low-density amorphous InGaZnO$_{4}$ (5.24 g/cm³), O atom (neighbours Ga at 1.80 Å (which has 4 O), Zn at 1.92 Å (4 O), Zn at 1.94 Å (2 O); 2.68 Å from the defect) at an O vacancy (charge 0; the missing O was bonded to 1 Ga and 2 Zn; nearest metals Zn at 1.4 Å, Zn at 1.6 Å, Ga at 1.6 Å, Zn at 3.5 Å and Ga at 3.6 Å), spectrum broadened by 1 eV, photon energies calibrated using the experimental ZnO peak by r2SCAN with a full core hole (remark: such values missed their lab check; a learned potential made the glass) → onset of the O K-edge absorption (where the cross-section reaches 0.25 Mb) 531.97 eV, centroid of the O K-edge absorption (over 528 to 548 eV) 538.53 eV, peak energy of the O K-edge absorption (1st of 2 peaks) 534.1 eV, peak energy of the O K-edge absorption (2nd of 2 peaks) 536.4 eV
amorphous Ga2O3, O atom (neighbours Ga at 1.94 Å (which has 5 O), Ga at 1.97 Å (4 O), Ga at 2.03 Å (6 O), Ga at 2.06 Å (5 O)), defect-free, quenched sample 2, 1 eV broadening, energy scale calibrated to ZnO's measured peak by LAK with a full core hole on r2SCAN geometries (remark: such values missed their lab check; a learned potential made the glass) → onset of the O K-edge absorption (where the cross-section reaches 0.25 Mb) 533.07 eV, centroid of the O K-edge absorption (over 528 to 548 eV) 539.02 eV, peak energy of the O K-edge absorption (1st of 2 peaks) 535.1 eV, peak energy of the O K-edge absorption (2nd of 2 peaks) 539.7 eV
amorphous phase of In-Ga-Zn-O with 1:3:6 cation stoichiometry, O atom (neighbours Zn at 1.88 Å (which has 4 O), Zn at 2.00 Å (5 O), Zn at 2.05 Å (4 O), In at 2.16 Å (6 O)), quench 4, defect-free, rearranged to lower energy, 1 eV broadening, energies calibrated to expt. ZnO peak by r2SCAN with a full core hole (remark: such values missed their lab check; a learned potential made the glass) → onset of the O K-edge absorption (where the cross-section reaches 0.25 Mb) 532.07 eV, centroid of the O K-edge absorption (over 528 to 548 eV) 538.70 eV, peak energy of the O K-edge absorption (1st of 4 peaks) 534.3 eV, peak energy of the O K-edge absorption (2nd of 4 peaks) 536.6 eV, peak energy of the O K-edge absorption (3rd of 4 peaks) 540.9 eV, peak energy of the O K-edge absorption (4th of 4 peaks) 545.6 eV
amorphous phase of In-Ga-Zn-O with 5:1:3 cation stoichiometry, O atom (neighbours Ga at 1.84 Å (which has 4 O), Ga at 1.91 Å (3 O), In at 2.16 Å (6 O); 3.09 Å from the defect) at an O vacancy (charge 0; the missing O was bonded to 2 In, 1 Ga and 1 Zn; nearest metals Ga at 1.7 Å, Zn at 1.7 Å, In at 2.5 Å, In at 3.0 Å and Ga at 3.5 Å), spectrum broadened by 1 eV, photon energies calibrated using the experimental ZnO peak by LAK with a full core hole on r2SCAN geometries (remark: such values missed their lab check; a learned potential made the glass) → onset of the O K-edge absorption (where the cross-section reaches 0.25 Mb) 532.12 eV, centroid of the O K-edge absorption (over 528 to 548 eV) 538.52 eV, peak energy of the O K-edge absorption (1st of 3 peaks) 535.4 eV, peak energy of the O K-edge absorption (2nd of 3 peaks) 538.7 eV, peak energy of the O K-edge absorption (3rd of 3 peaks) 545.6 eV